SiMe3(NMe2) adsorbed on hydroxylated bixbyite Y2O3(111), with 3.1 bridging OH per nm² (molecularly adsorbed at 0.52 per nm²) was studied in r2SCAN+rVV10, where its shortest N_ads–Y_surf bond distance equals 2.80 Å, its largest Si-N bond length change, adsorbed minus free molecule equals 0.045 Å and its largest C-N bond length change, adsorbed minus free molecule equals 0.021 Å.